{"compound": "tetragonal CdInGaGeN4", "space_group": "I-4, No. 82", "method": "vdW-DF2", "ΔH_mix relative to CdIn2GeN4 (I-42m) and CdGa2GeN4 (I-42m) [meV per atom]": -3.500}